1. LaYAu [Pnma]: GGA-PBEsol mean linear thermal expansion at 300 K in the full quasi-harmonic approximation by PBEsol 9.8 10⁻⁶/K, share of the other modes' expansion at 300 K that stiffening modes cancel, by PBEsol 3 %